Calculated properties

Formula, Symmetry, Case, Method, Result
NbSn3S8, C2/m, "sheet, 1 layer", r2SCAN, density of states within about 0.2 eV of the Fermi energy 0.164 states/eV per atom
PtRh2Nb, P4/mmm, -, HSE12, density of states within about 0.4 eV of the Fermi energy 0.437 states/eV per atom
Al6Fe, Cmcm, "substitutional Ta on the Al site (Ta_Al) (site 2 of 3), 1 out of 24", HSE06, substitution energy -0.06 eV
ZrHf2S4Se2, C2, "2D slab, 2 ML", rVV10, cleaving energy 0.38 J/m2
AuNi4Y2As3, P-4m2, "neutral Y-on-Ni antisite (Y_Ni) (site 1 of 3), 30-atom supercell", BEEF-vdW, density of states within about 0.4 eV of the Fermi energy 0.503 states/eV per atom
ordered Ge0.8Si0.2, Cm, "neutral vacant Ge site (Va_Ge) (site 2 of 8), supercell size: 50 atoms, chemical potential limit: Ge-rich", r2SCAN, E_form 3.16 eV
Au2Pd6Zr, C2/m, -, SevenNet-0 (machine-learned potential), VRH shear modulus G 34.72 GPa; Young's modulus (Voigt–Reuss–Hill average) 96.91 GPa; Hill-averaged Poisson ratio 0.396; v_L (polycrystal) 3.986 km s⁻¹; transverse sound velocity v_t of the polycrystalline aggregate 1.657 km s⁻¹; Θ_D (elastic) 219.7 K
Li3Al2GaO6, C2/m, -, PBEsol, average bond length from Al to its 6 closest atoms 1.924 Å; average bond length from Ga to its 6 closest atoms 1.989 Å
CaIrAl4Si2, P4/mmm, "Ta substituting for Ca, 1 in 4", PET-MAD-S 1.6 (machine-learned potential), substitution energy 4.71 eV
Al3In3PAs5, R3, -, HSE06, calculated maximum gap around the Fermi energy 1.603 eV; calculated electronic gap between occupied and empty levels 1.603 eV
MnKTe2 (1 0 0), I-4m2, 6.4 Å thick, PBEsol+DMFT, largest screened d-shell local moment in the paramagnetic phase 4.262 μB; maximum instantaneous local moment of a d shell 4.319 μB
TlY2CsSe4 (11-20), P-6m2, 8.3 Å thick, PBEsol, valence band maximum below the vacuum level 4.44 eV
Y4PdNi, C2/c, -, r2SCAN, shortest interatomic distance 2.713 Å
GaZn3Nb2, R-3m, "substitutional Zr on the Nb site (Zr_Nb), 1 out of 8", rVV10, density of states within about 0.4 eV of the Fermi energy 0.503 states/eV per atom
CoTa5, P2/m, -, r2SCAN, magnetic moment per atom 0.14 μB per atom
UCaLiF8, I-4, -, PBEsol, maximum local spin moment 0.855 μB